First-principles data

C14H18Cl2N2O2 in P-1 | r2SCAN+rVV10 shifted to the HSE06 gap | RI (long-wavelength limit) 1.74 | ε_inf 3.03 | n at 589 nm 1.78 | static electronic birefringence 0.241 | double refraction for 589 nm light 0.288 | Abbe number 25
CsSr2PuCl8 in Pmmm | r2SCAN+rVV10 shifted to the HSE06 gap | RI (long-wavelength limit) 1.67 | ε_inf 2.80 | n at 589 nm 1.69 | static electronic birefringence 0.018 | double refraction for 589 nm light 0.019 | Abbe number 55
YBi3Mo2O12 in C2/c | r2SCAN shifted to the HSE06 gap | RI (long-wavelength limit) 2.25 | ε_inf 5.06 | n at 589 nm 2.33 | static electronic birefringence 0.071 | double refraction for 589 nm light 0.089 | Abbe number 20
SnRuTe in P2_1/c | r2SCAN shifted to the HSE06 gap | RI (long-wavelength limit) 4.30 | ε_inf 18.5 | n at 589 nm 4.59 | static electronic birefringence 0.648 | double refraction for 589 nm light 0.674 | energy at which direct absorption first reaches 1 per micrometre 1.13 eV
K4PbO4 in P-1 | r2SCAN shifted to the HSE06 gap | RI (long-wavelength limit) 1.75 | ε_inf 3.05 | n at 589 nm 1.81 | static electronic birefringence 0.049 | double refraction for 589 nm light 0.055 | Abbe number 13
HgCdTe2 in Cm | r2SCAN+rVV10 shifted to the HSE06 gap | RI (long-wavelength limit) 3.09 | ε_inf 9.57 | n at 589 nm 3.39 | static electronic birefringence 0.024 | double refraction for 589 nm light 0.079 | energy at which direct absorption first reaches 1 per micrometre 0.76 eV
BiScCl6 in C2 | r2SCAN+rVV10 shifted to the HSE06 gap | RI (long-wavelength limit) 1.94 | ε_inf 3.78 | n at 589 nm 2.00 | static electronic birefringence 0.084 | double refraction for 589 nm light 0.097 | Abbe number 23
CdZnS2 in P3m1 | r2SCAN shifted to the HSE06 gap | RI (long-wavelength limit) 2.29 | ε_inf 5.23 | n at 589 nm 2.42 | static electronic birefringence 0.046 | double refraction for 589 nm light 0.049 | energy at which direct absorption first reaches 1 per micrometre 2.54 eV
Na3Sc3CrO8 in R-3m | r2SCAN+U shifted to the HSE06 gap | RI (long-wavelength limit) 1.90 | ε_inf 3.62 | n at 589 nm 1.96 | static electronic birefringence 0.161 | double refraction for 589 nm light 0.177 | energy at which direct absorption first reaches 1 per micrometre 2.76 eV
ZnNiVO4 in Imma | r2SCAN+U shifted to the HSE06 gap | RI (long-wavelength limit) 2.22 | ε_inf 4.92 | n at 589 nm 2.34 | static electronic birefringence 0.276 | double refraction for 589 nm light 0.358 | energy at which direct absorption first reaches 1 per micrometre 2.77 eV
BaMg2CrN4 in Pmn2_1 | r2SCAN shifted to the HSE06 gap | RI (long-wavelength limit) 2.48 | ε_inf 6.13 | n at 589 nm 2.70 | static electronic birefringence 0.037 | double refraction for 589 nm light 0.048 | energy at which direct absorption first reaches 1 per micrometre 2.76 eV
FrHgPuSe3 in Cmcm | r2SCAN+rVV10 shifted to the HSE06 gap | RI (long-wavelength limit) 2.44 | ε_inf 5.95 | n at 589 nm 2.81 | static electronic birefringence 0.230 | double refraction for 589 nm light 0.493 | energy at which direct absorption first reaches 1 per micrometre 1.88 eV